Calculations on Ru3Ta [I4/mmm] (constrained to the TaAl3 lattice) with MACE-MPA-0 (machine-learned potential) yield a modulus of rigidity (Hill average) of 76.74 GPa, an E_VRH of 205.8 GPa, a C11 of 316.4 GPa, a C12 of 261.4 GPa, a C13 of 147.0 GPa and a C33 of 258.6 GPa.
With PET-OMat-S (machine-learned potential), we obtain for Sn3Si4C3 [R3m] a modulus of rigidity (Hill average) of 45.95 GPa, an E_VRH of 116.7 GPa, a C11 of 133.8 GPa, a C12 of 41.73 GPa, a C13 of 60.26 GPa and a C33 of 186.8 GPa.